HfCl4 adsorbed on the β-Si3N4(0001) surface bearing 6.0 F and 6.0 NH groups per nm², not dissociated, surface concentration 0.67E14 cm-2
functional: ωB97M-V//r2SCAN+rVV10
remark: not checked against measurements
adsorbate binding energy E_b (more negative = stronger binding): -0.72 eV

adsorbed methanol on the bare (0001) surface of ruthenium, not dissociated, surface concentration 0.99E14 cm-2
functional: RPBE
remark: the same calculation in r2SCAN+rVV10 missed its lab check
adsorbate binding energy E_b (more negative = stronger binding): -0.19 eV

H2S/Si(100)-(2×1)-Br (one Br bonded to each dimer atom), not dissociated, surface concentration 0.85E14 cm-2
functional: RPBE-D3//r2SCAN+rVV10
remark: not checked against measurements
adsorbate binding energy E_b (more negative = stronger binding): -0.20 eV

EtSH adsorbed on bare Ge(100), with buckled dimers (p(2×2)), not dissociated, surface concentration 0.78E14 cm-2
functional: r2SCAN+rVV10
remark: this method missed its lab check
adsorbate binding energy E_b (more negative = stronger binding): -1.19 eV

Al(NMe2)3 adsorbed on Si0.5Ge0.5(100)-(2×1), with one H on each dimer atom, not dissociated, surface concentration 0.82E14 cm-2
functional: rev-vdW-DF2//r2SCAN+rVV10
remark: not checked against measurements; one random arrangement of the alloy; counts from the monomer, though the vapour can be largely dimers; at best metastable, as a reacted form is lower in r2SCAN+rVV10
adsorbate binding energy E_b (more negative = stronger binding): -0.61 eV

SF6 on clean monoclinic ZrO2(-111), not dissociated, surface concentration 0.75E14 cm-2
functional: r2SCAN+rVV10
remark: not checked against measurements
adsorbate binding energy E_b (more negative = stronger binding): -0.44 eV

CO2/a-HfO2 with 6.7 surface OH groups per nm², not dissociated, surface concentration 0.84E14 cm-2
functional: rev-vdW-DF2//r2SCAN+rVV10
remark: not checked against measurements; one small patch, and a learned potential made the glass; at best metastable, as a reacted form is lower in r2SCAN+rVV10
adsorbate binding energy E_b (more negative = stronger binding): -0.37 eV

BuOH adsorbed on dried amorphous SiO2, with strained, exposed Si and 1.4 free OH per nm², not dissociated, surface concentration 0.69E14 cm-2
functional: r2SCAN+rVV10
remark: this method missed its lab check; one small patch, and a learned potential made the glass; the surface is metastable, as it has a lower form
adsorbate binding energy E_b (more negative = stronger binding): -1.64 eV

PH3 adsorbed on the clean α-Al2O3(0001) surface, not dissociated, surface concentration 0.73E14 cm-2
functional: rev-vdW-DF2//r2SCAN+rVV10
remark: not checked against measurements
adsorbate binding energy E_b (more negative = stronger binding): -0.87 eV

atomic I adsorbed on Si-terminated C54-TiSi2(111)
functional: rev-vdW-DF2
remark: this method missed its lab check
adsorption energy ΔE_ads (exothermic negative): -2.46 eV
formation energy ΔE_f with respect to gaseous HI and H2: -1.33 eV

C2H4 adsorbed on fluorinated rutile TiO2(110), with 5.2 terminal F and 5.2 bridging F per nm², coverage 0.87 per nm², intact
functional: rev-vdW-DF2//r2SCAN+rVV10
remark: not checked against measurements; depends on the slab's thickness; the surface is metastable, as it has a lower form
adsorbate binding energy E_b (more negative = stronger binding): -0.20 eV

TaCp(CO)4 adsorbed on Si-terminated TaSi2(10-12)
functional: optB88-vdW//rev-vdW-DF2
remark: the same calculation in rev-vdW-DF2 missed its lab check; the surface itself rearranges
adsorption energy ΔE_ads (exothermic negative): -1.20 eV
reaction energy to form it from solid tantalum and gaseous CH4, H2O and H2: 11.31 eV